Simulation summary

compound	system	method	result
transition state of the gas-phase silylation Pt(acac)2 + SiH2Cl2 → Pt(SiHCl2)(acac) + Hacac	singlet path, step 2 of 2; Hacac: acetylacetone (enol), acac: acetylacetonate	ωB97X-D3(BJ)	hydrogen–oxygen distance for the bond that the reaction forms 1.88 Å; Mayer bond order of the new H–O bond made by the reaction 0.05
gas-phase reaction of RhCl₃ with CH₃CH(CH₃)OH to form Rh(CH₃CH(CH₃)O)Cl₂ by proton transfer and HCl elimination	-	ωB97X-D3(BJ)	H–O bond length (reacting bond, second reactant) 0.96 Å; second-reactant Mayer bond order for the H–O bond that undergoes reaction 0.98
reactant complex of the gas-phase protolysis Cu(dmap)2 + CH3CH(CH3)OH → Cu(CH3CH(CH3)O)(dmap) + Hdmap	doublet; Hdmap: 1-dimethylamino-2-propanol, dmap: 1-dimethylamino-2-propoxide	ωB97X-D3(BJ)	hydrogen–oxygen distance for the bond that the reaction forms 1.69 Å; Mayer bond order of the new H–O bond made by the reaction 0.11
pre-reaction complex of the gas-phase protolysis Hf(CH₃O)₄ + N₂H₄ → Hf(NH₂NH)(CH₃O)₃ + CH₃OH	singlet	ωB97X-D3(BJ)	hydrogen–oxygen distance for the bond that the reaction forms 2.12 Å; Mayer bond order of the new H–O bond made by the reaction 0.04